Simulation summary

rev-vdW-DF2 run on atomic Ir adsorbed on Al/Ir-terminated IrAl(110) precovered with 5.9 Al(CH3) per nm², 1.02 nm² cell finished: shortest bond from adsorbate Ir to surface Al = 2.43 Å, shortest bond from adsorbate Ir to surface Ir = 2.87 Å